Within PBEsol, tantalum at the hafnium position (Ta_Hf) in trigonal LiYHfZr in P3m1, trigonal (11.1% Ta) is found to have a density of states within about 0.4 eV of the Fermi energy of 1.061 states/eV per atom.